Computed values

polar orthorhombic (Pca21) Hf0.5Zr0.5O2 with Mg on 3.12% of the cation sites and compensating vacancies on 1.56% of the O sites, (111) film at +1% biaxial strain, one quasi-random Zr16Hf15MgO63 cell, lowest unconstrained path found for polarization reversal in 32 formula units by r²SCAN (remark: not checked against measurements; the saddle is unconfirmed) → transition-state energy for polarization switching, relative to the initial polar state 38.4 meV per formula unit
isolated neutral He–Y diatomic system, most stable electronic state found, E = 0 for the dissociated atoms by scalar-relativistic r²SCAN (remark: not checked against measurements) → V(r = 0.07 Å) 9327.1 eV, V(r = 0.1 Å) 5461.7 eV, V(r = 0.125 Å) 3793.1 eV, V(r = 0.15 Å) 2751.1 eV, V(r = 0.2 Å) 1591.5 eV, V(r = 0.25 Å) 1020.1 eV
polar o-Hf0.5Zr0.5O2 with 6.25% of the cations replaced by Ti, (111) layer under equibiaxial strain of +2%, one Hf15Zr15Ti2O64 special quasi-random cell, domain-wall-free polarization reversal through the tetragonal phase by r²SCAN+rVV10 → mean anion displacement relative to the cations 0.502 Å, path-averaged dynamical charge of the anion -1.94 e
the gas-phase dissociation IrH(PF3)2 → IrH(PF3) + PF3 by ωB97M-V//ωB97X-D3(BJ) (remark: not checked against measurements) → bond cleavage energy at 0 K 1.95 eV
N(CH3)2 adsorbed on W(110), surface cell area 1.14 nm² by rev-vdW-DF2 → work function of the adsorbate-covered surface at 3.5 per nm² 3.25 eV, layer-averaged Bader charge of the adsorbates at a surface density of 3.5 nm⁻² -0.58 e, work function of the adsorbate-covered surface at 5.3 per nm² 3.02 eV, layer-averaged Bader charge of the adsorbates at a surface density of 5.3 nm⁻² -0.53 e
As2Se3 [C2/m], interstitial C by DD-RSH-CAM (remark: a lower state may be missing; a charge may not be stable; this method missed its lab check) → highest stable charge state 4 e
Ru(0001), with a quarter layer of O in hcp hollows (2×2), surface Ru atom (bonded to O and 9 Ru, and to C of the adsorbate; 1.1 Å below the adsorbate-free surface's top heavy atom; one of 2 alike) beside reacted RuCpEt(CO)2 (split into C7H5O2Ru (on Ru) and C2H5 (on Ru)), coverage 0.99 per nm² by r²SCAN on r²SCAN+rVV10 geometries (remark: other products may be lower) → initial-state Bader charge of Ru (no core hole) 0.33 e, net Bader charge of the core-ionized ruthenium atom, core-hole charge included -0.01 e, initial-state ΔBE(Ru 3d5/2) range across like atoms (max − min) 0.12 eV
amorphous In-Ga-Zn oxide (In:Ga:Zn = 1:1:2), H atom (of a hydroxyl; nearest O at 0.983 and 2.06 Å; its O has Zn at 2.03 Å (which has 4 O), Zn at 2.11 Å (5 O), In at 2.18 Å (6 O)) at interstitial H (charge +1; as a hydroxyl; nearest metals In at 2.5 Å, Zn at 2.5 Å, Zn at 2.5 Å, Ga at 2.9 Å and In at 3.2 Å) by HSE06 on r²SCAN geometries (remark: such values missed their lab check, which had only other elements; a learned potential made the glass) → ²H quadrupole coupling C_Q (eQV_zz/h) 0.246 MHz, quadrupole asymmetry parameter η 0.05
iPrOH adsorbed on α-cristobalite SiO2(101) with 4.9 Si-CH3 per nm², 0.61 intact molecules per nm² by r²SCAN+rVV10 → shortest hydrogen-to-acceptor distance, O-H···O, with the H from the adsorbate 2.11 Å
AlN(10-10) with each topmost Al capped by one NH2 and each topmost N by one H, etch step *Al + *NH2 + HBr(g) → *Al-Br + NH3(g) (HBr turning NH2 into NH3), 0.93 nm² surface cell by r²SCAN+rVV10 → vibrational zero-point energy of the separated products relative to that of the separated reactants 0.09 eV
Cu(111) (clean surface), C atom (bonded to 3 H and N; one of 2 alike) of intact adsorbed SiMe3(NMe2), adsorbed at an areal density of 1.14/nm² by r²SCAN ΔSCF on r²SCAN+rVV10 geometries (remark: its lab check passed, but had no case like this) → carbon 1s electron binding energy below the Fermi level after calibration against a single experimental peak 285.58 eV
a shorted capacitor of polar (Pca21) Hf0.5Zr0.5O2 (111) between Pd(111) electrodes, 6 cation planes thick, ordered alloy, fcc Pd strained to fit the film, abrupt single-domain model, polarization counted from cubic fluorite by PBEsol on r²SCAN+rVV10 geometries (remark: the same calculation in HSE06 missed its lab check) → Φ_n (P pointing away from the interface) 2.08 eV, electron Schottky barrier height with polarization pointing toward the interface 1.92 eV, hole barrier height for polarization directed away from the interface 1.95 eV, Φ_p (P pointing toward the interface) 2.10 eV
aqueous cleavage of the Ga-O bond of Ga(OH)2(H2O)-OIn(OH)2(H2O) (a cluster model of an oxide of In, Ga, Zn or Sn, such as IGZO or ITO) by H2O2 (keeping its O-O bond), 3 added explicit waters, c(etchant) = 1 mol/L, via initial addition of the new group to the metal by ωB97M-V/SMD//B3LYP-D4 (remark: this method missed its lab check; the metal has fewer neighbors than in many solids, so may react far more easily than its film; the metal may hold too few waters; ωB97M-V's barriers on metals are below measured ones; forms with a further bridge, which can be much lower, were left out) → ΔG‡ at 25 °C (maximum rise in G from the reactants or any prior minimum) 38.5 kJ mol⁻¹, per-bond log10 TST rate (rate in s⁻¹) for 1 M etchant at T = 25 °C 6.1
bare TiO2 anatase (101), etch step Cl2(g) → Cl (on 1 O) + Cl (on 1 Ti) (Cl2 breaking its Cl-Cl bond), 1.16 nm² surface cell by r²SCAN+rVV10 → q_TS(Ti) of the reacting atom (Bader) 2.32 e, q_TS(O) of the reacting atom (Bader) -0.93 e
O⁻ + SiBr⁺ ion-pair channel of gas-phase SiOBr under electron impact by ωB97M-V//ωB97X-D3(BJ) (remark: not checked against measurements) → thermodynamic energy threshold E_thr at 0 K 11.20 eV
slab model of the orthorhombic Pca21 Hf0.5Zr0.5O2 (101) surface (free-standing, 8 cation layers), polar axis c, Hf and Zr in alternate planes, at +3% biaxial strain, with 1 × (OH⁻ added on the positive face and H⁺ added on the negative face) per 39 Å² cell by r²SCAN+rVV10 (remark: not checked against measurements) → longitudinal in-plane stress along the cell's 5.19 Å side in an equally strained bulk crystal (tension taken as positive) 11.35 GPa, σ_22 for bulk material strained to match the film (axis 2 in-plane and perpendicular to the 5.19 Å cell edge, tension positive) 6.68 GPa, absolute in-plane shear stress of the equally strained bulk along the 5.19 Å lattice vector 0.04 GPa
θ-CuAl2 (101)[010] STGB containing Mn substituted for Cu, solute coverage 1.08 atoms/nm² by LDA + Landauer transport (remark: the same calculation in r2SCAN missed its lab check on pure metals' clean boundaries; a lower structure of the clean boundary exists; the solute hardly binds there; the solute's site lies off the boundary plane; what a magnetic solute adds depends strongly on the functional; the functionals differ on the solute's moment; may not be converged) → specific resistance, ↑ spin channel only 1.40 fΩ m², spin-down specific resistance 1.64 fΩ m²
InGaZnO4 in a low-density amorphous state at 5.24 g/cm³, Zn atom (neighbours O at 1.88, 1.92, 2.07 and 2.18 Å; H at 1.74 Å; nearest metal Zn at 2.72 Å; 1.74 Å from the defect) at an O vacancy holding two H (charge +1; as two H on metals; the missing O was bonded to 2 In and 2 Zn; nearest metals In at 2.0 Å, In at 2.2 Å, Zn at 2.2 Å, Zn at 2.3 Å and Ga at 3.4 Å) by HSE06 on r²SCAN geometries (remark: a learned potential made the glass; the isotropic part lacks core polarization; this form is never the stable one in HSE06) → isotropic part of the ⁶⁷Zn hyperfine interaction -63.6 MHz, smallest-magnitude principal value of the ⁶⁷Zn hyperfine tensor -49.2 MHz, intermediate-magnitude principal component of the zinc-67 hyperfine interaction -59.8 MHz, ⁶⁷Zn hyperfine tensor eigenvalue of greatest magnitude -81.8 MHz
aqueous cleavage of the Ge-Ge bond of GeH2(GeH3)-GeH3 (a cluster model of germanium) by acid hydrolysis with H3O⁺, 3 further explicit waters, etchant at 1 mol/L, an alternative to the lowest path found, dissociative path by PBE0-D3(BJ)/SMD//B3LYP-D4 (remark: this method missed its lab check; rough, as a constrained structure stands in for a saddle; ωB97M-V's barriers for Ge and SiGe are far above those from measured etch rates) → ΔG‡ at 25 °C (maximum rise in G from the reactants or any prior minimum) 191.0 kJ mol⁻¹
gas-phase ion-pair formation e⁻ + Te(tBu)F → Te(tBu)⁺ + F⁻ + e⁻ by r²SCAN-D4//ωB97X-D3(BJ) (remark: not checked against measurements) → thermodynamic energy threshold E_thr at 0 K 8.20 eV
initially bare monoclinic ZrO2(-111), after adsorbing 0.8 HCl per nm², 1.33 nm² cell by HSE06//r²SCAN+rVV10 → change in the vacuum level from the unmodified surface, with potentials aligned deep in the slab 0.11 eV
InAl7N8 [Cm], Ni on Al's site, an ordered alloy, on the 2a site with 4 N neighbours at a mean 1.91 Å by HSE06 (remark: less sure for a partly filled d or f shell; a charge may not be stable; the host's gap may be too narrow; this method missed its lab check) → trap level E_t − E_v (-2/-1) 4.37 eV, trap depth E_c − E_t (-2/-1) 0.18 eV
Os2Al3 [I4/mmm], nitrogen displaced off-center from the osmium lattice site by PBEsol (remark: not checked against measurements) → E_f − E_f,min for N sites, Os-rich limit bounded by zero native defect formation energy 1.64 eV, E_f − E_f,min for N sites, Al-rich limit bounded by zero native defect formation energy 0.00 eV, relative formation energy of N (most stable site = 0) at chemical potentials midway between the two limits 0.82 eV
H-covered 4H-SiC(000-1) with bilayer steps, apart from the reacting sites, reaction SiCl4(g) → SiCl3* + Cl* (dissociative adsorption) at two neighbouring atoms of a step's edge (bare Si and bare Si), 2.62 nm² surface cell by r²SCAN+rVV10 (remark: this method missed its lab check on barriers; a spin crossing wasn't calculated; a structure isn't fully relaxed; its electronic state is in doubt) → energy of the transition state above the separated reactants 0.09 eV